Computed values

Crystal, Case, Theory, Remark, "Infrared intensity (per cell, field normal to the surface) [km/mol]"
α-cristobalite SiO2(101) slab bearing 4.9 single silanols (≡Si-OH) per square nanometer of surface, "band of the O-H stretch of OH bonded to Si (3 modes per cell) at the reacting site before the step O-H* + HfCl4 → O-HfCl3* + HCl, 1.6 nm² surface cell", r²SCAN+rVV10, not checked against measurements, 13
(2×1) reconstruction of clean Si(001), "band of the bend of SiH bonded to three Si (2 modes per cell) at the reacting site after the step SiH2Cl2(g) → SiHCl2* + H* (at the two atoms of one dimer (bare Si and bare Si)), 2.4 nm² surface cell", rev-vdW-DF2, not checked against measurements; the product may have lower forms, 0.5